Simulation summary

## Pt2Mo-type VNi2 [Immm, No. 71], (010) plane strained biaxially by -1.6%
OFR2 results
density of electronic states g(E) within roughly 0.2 eV on either side of the Fermi level: 0.825 states/eV per atom
Fermi velocity averaged over the Fermi surface: 3.680 10⁵ m/s

## FeTaSe3 [P2_1/m, No. 11]
DFT (r2SCAN) results
remark: not the ground state
density of electronic states g(E) within roughly 0.4 eV on either side of the Fermi level: 0.379 states/eV per atom
spin polarization ratio near the Fermi energy: -59.71 %
maximum spin magnetic moment on a single atom: 2.981 μ_B

## SbNS2Cl6 [Immm, No. 71], 1 GPa
DFT-LDA results
computed band gap: 1.40 eV

## ScPtSn [P63mc]
DFT (r2SCAN) results
remark: doubtful
density of electronic states g(E) within roughly 0.2 eV on either side of the Fermi level: 0.645 states/eV per atom

## NaBiTi2O6 [R3, No. 146]
hybrid DFT (HSE06) results
lowest Γ-point phonon frequency excluding acoustic modes (imaginary reported as negative): 80.38 cm⁻¹

## TiOsP [P-62m, No. 189]
hybrid DFT (HSE06) results
remark: doubtful: it includes the strain energy of another functional's geometry
ΔHf: -0.99 eV per atom

## Sr2ZnO3 [Immm, No. 71]
rigid-ion Morse (force field) results
Hill shear modulus: 43.72 GPa
Hill-averaged Young's modulus: 112.2 GPa
ν_VRH: 0.283
polycrystalline P-wave velocity: 5.205 km/s
transverse acoustic velocity vT in polycrystalline form: 2.863 km/s
ΘD (elastic): 385.5 K

## K2SeS [P6_3mc, No. 186]
DFT-LDA results
mean atomic volume: 28.8 Å^3/atom

## Ra2YSbO6 [Immm, No. 71], lattice fixed to that of Ra2YBiO6
DFT (PBEsol) results
static dielectric constant κ: 26.9

## Li2TaBiO6 [R3], +1% biaxial strain in the (0001) plane
M06-HF results
computed band gap: 9.23 eV

## Ga5N4P [Imm2]
DFT (PBEsol) results
Hill shear modulus: 87.31 GPa
Hill-averaged Young's modulus: 220.4 GPa
ν_VRH: 0.262
HV (empirical estimate): 13.18 GPa
polycrystalline P-wave velocity: 6.925 km/s
transverse acoustic velocity vT in polycrystalline form: 3.933 km/s

## In5AlN5As [P3m1]
hybrid DFT (HSE06) results
computed band gap: 0.00 eV

## Cd3HgSeTe3 [R3m]
DFT (PBEsol) results
mean atomic volume: 32.7 Å^3/atom

## La3AlC [Pm-3m]
SevenNet-l3i5 (machine-learned potential) results
remark: without LO-TO splitting
highest optical phonon frequency at Γ: 150 cm⁻¹

## Ca6NiPd2In3 [Cmmm, No. 65]
PET-OMat-S (machine-learned potential) results
remark: doubtful: it relaxed to a cell whose proportions differ from the given one's by over 8%
Hill shear modulus: 18.39 GPa
Hill-averaged Young's modulus: 47.98 GPa
highest Γ-point phonon frequency of the simulation cell: 211.1 cm⁻¹
ΔH_mix relative to Ca2PdIn (P4/mmm) and Ca2NiIn (P4/mmm): 5.023 meV per atom
ν_VRH: 0.305
polycrystalline P-wave velocity: 3.717 km/s

## ScSnSbTe4 [R3m, No. 160]
r²SCAN+rVV10 results
length of lattice vector a: 4.271 Å
unit-cell edge length c: 41.73 Å
density: 6.014 g cm⁻³
mean NN distance: 2.978 Å
minimum first-shell coordination distance d_min of Sc: 2.883 Å
longest Sc–neighbour distance in the first coordination sphere: 3.038 Å

## KAgCu2Br4 [I222, No. 23]
DFT (r2SCAN) results
conduction-band effective mass: 0.46 mₑ

## Ta5V [P4/mmm, No. 123], +3% strain applied along the [110] axis
hybrid DFT (HSE06) results
density of electronic states g(E) within roughly 0.2 eV on either side of the Fermi level: 1.136 states/eV per atom
strain energy: 9.337 meV per atom
σ_uniaxial (tensile > 0): 5.072 GPa

## CuSn4 [Ccce, No. 68], +2% strain applied along the [010] axis
vdW-DF3-opt1 results
density of electronic states g(E) within roughly 0.2 eV on either side of the Fermi level: 0.442 states/eV per atom

## AuAgSn [P4/nmm, No. 129]
AM05 results
density of electronic states g(E) within roughly 0.2 eV on either side of the Fermi level: 0.333 states/eV per atom

## NaLiAu2F8 [C2/m], +1.2% biaxial strain in the (001) plane
DFT (PBEsol) results
lowest Γ-point phonon frequency excluding acoustic modes (imaginary reported as negative): -63.73 cm⁻¹

## YLuZnIn [I-4m2]
PET-OMat-S (machine-learned potential) results
highest Γ-point phonon frequency of the simulation cell: 176.1 cm⁻¹
ΔH_mix relative to Y2ZnIn (Fm-3m) and Lu2ZnIn (Fm-3m): 2.504 meV per atom

## Ti2Sn [P6_3/mmc, No. 194], biaxially strained by +3% in the (0001) plane, cell otherwise fixed
PET-OMat-S (machine-learned potential) results
strain energy: 28.02 meV per atom
average of the two in-plane principal stresses (tension taken as positive): 7.510 GPa

## Li2TlAsS4 [I-42m]
DFT-LDA results
bulk modulus: 37 GPa

## Ir2ZnSi [P4/mmm, No. 123]
HISS+SOC results
remark: doubtful
Fermi velocity averaged over the Fermi surface: 6.480 10⁵ m/s

## Ba2Zn2SnAs [P-6m2, No. 187]
hybrid DFT (HSE06) results
computed band gap: 0.00 eV

## ZnS2 [Pa-3]
DFT (r2SCAN) results
mean atomic volume: 17.6 Å^3/atom

## PbGe5Si2 [Pmm2, No. 25]
hybrid DFT (HSE06) results
Hill shear modulus: 50.20 GPa
Hill-averaged Young's modulus: 121.0 GPa
ν_VRH: 0.205
polycrystalline P-wave velocity: 4.997 km/s
transverse acoustic velocity vT in polycrystalline form: 3.042 km/s
ΘD (elastic): 347.0 K

## CoAl7 [Fm-3m, No. 225]
DFT (PBEsol) results
density: 3.492 g cm⁻³
mean NN distance: 2.752 Å
length of lattice vector a: 7.783 Å
average Al-site bond length (12 nearest neighbors): 2.752 Å

## Hf2S [P-3m1]
PET-OMAD-S (machine-learned potential) results
Hill shear modulus: 59.30 GPa
Hill-averaged Young's modulus: 154.1 GPa
elastic stiffness coefficient c11: 203.8 GPa
elastic stiffness coefficient c12: 67.00 GPa
elastic stiffness coefficient c13: 104.7 GPa
elastic stiffness coefficient c33: 195.9 GPa

## MgAu2ZnGa [P3m1, No. 156]
r²SCAN+SOC results
mean atomic volume: 18.1 Å^3/atom

## RhPt5 [C2/m]
DFT (PBEsol) results
ΔHf: 0.00 eV per atom